DFT results

| compound | symmetry | case | functional | remark | result |
|---|---|---|---|---|---|
| Fe2Ni9Si | P4/mmm | - | r2SCAN+rVV10 | - | ΔE_f -0.2 eV/atom |
| Cs2AuRhCl6 | Fm-3m | - | AM05 | - | density of states within about 0.2 eV of the Fermi energy 0.915 states/eV per atom |
| Nb2Co3Al | P4/mmm | - | r2SCAN+rVV10 | - | density of states within about 0.2 eV of the Fermi energy 0.810 states/eV per atom |
| epsilon-iron monosilicide | P2_13 | at a pressure of 12 GPa | LDA | - | average volume per atom 10 A^3/atom |
| Ru2Sb3 | R-3c | - | HSE06 | - | density of states within about 0.2 eV of the Fermi energy 0.494 states/eV per atom |
| IrInF6 | R-3m | - | r²SCAN | without LO-TO splitting | highest optical phonon frequency at Γ 525 cm-1 |
| LaAu5 | F-43m | - | vdW-DF-C09 | - | average volume per atom 20 A^3/atom |
| ScBi2S4 | R-3m | - | r2SCAN+rVV10 | - | ΔE_f -0.9 eV/atom |
| V10Ru | C2/m | - | r²SCAN | - | mean Ru-site bond distance (CN = 8) 2.577 Å |
| WHfS4 | P-6m2 | - | LDA | - | average volume per atom 19 A^3/atom |
| copper(I) hexafluoroantimonate | Fm-3m | - | r²SCAN | - | ΔE_f -2.2 eV/atom |
| RbBeSb | P6_3/mmc | - | HSE06 | - | ΔE_f -0.3 eV/atom |
| InAl3BP5 | Cm | - | vdW-DF | - | hole effective mass (harmonic mean over directions) 0.348 m_e |
| Ir2TiGa | Fm-3m | - | PBEsol | - | density ρ 14.61 g/cm3; mean nearest-neighbour (NN) spacing 2.646 Å; cell parameter a 6.111 Å; mean Ti-site bond distance (CN = 8) 2.646 Å |
| Cu2AlGaSSe3 | P1 | - | r²SCAN | - | bulk elastic modulus 75 GPa |
| CsPH | C2/m | - | r²SCAN | - | bulk elastic modulus 12 GPa |
| Ba2CuPd3Zn4 | C222 | uniaxially strained by -1% along [100] | SG4 | - | density of states within about 0.2 eV of the Fermi energy 0.483 states/eV per atom |
| paraguanajuatite (bismuth(III) selenide) | - | uniaxially strained by -0.5% along [11-20] | rev-vdW-DF2 | - | E_strained − E_unstrained 0.138 meV per atom; uniaxial stress σ (positive in tension) -0.296 GPa |
| CsScTe2 | Ama2 | - | PET-OMAD-S (machine-learned potential) | - | polycrystalline shear modulus in the Voigt-Reuss-Hill approximation 2.51 GPa; aggregate Young's modulus Y (VRH) 6.74 GPa; polycrystalline Poisson's ratio ν (Hill average) 0.341; longitudinal sound velocity v_l (polycrystalline) 1.666 km/s; polycrystalline shear wave velocity 0.819 km/s; θ_D from the mean sound velocity 75.34 K |
| C2N2S3 | Pnma | at a pressure of 2 GPa | GLLB-SC | - | calculated lowest direct band-gap energy E_dir 4.134 eV |
| Li4Sr4Bi3Sb | I4mm | uniaxially strained by -0.75% along [100] | HSE06 | - | c-axis length 15.06 Å; density ρ 5.423 g/cm3; mean nearest-neighbour (NN) spacing 3.069 Å; shortest Sb–neighbor distance in the first coordination shell 2.890 Å; maximum first-shell Sb–neighbour separation r_max 2.890 Å; mean transverse normal strain 0.195 % |
| Ni3N | P6322 | +0.5% uniaxial strain along [1-100] | r²SCAN | - | average volume per atom 10 A^3/atom |
| Sc5PdZn4 | P4/mmm | - | HSE06 | doubtful: it includes the strain energy of another functional's geometry | ΔE_f -0.5 eV/atom |
| tetragonal SrCuO2 | - | ε_biax = -3.6% in the (100) plane, all other strains zero | r²SCAN | - | density of states within about 0.2 eV of the Fermi energy 0.167 states/eV per atom; mean carrier speed at the Fermi energy 7.047 10⁵ m/s; E_strained − E_unstrained 32.84 meV per atom; average in-plane stress (σ_xx + σ_yy)/2 (tensile > 0) -12.26 GPa |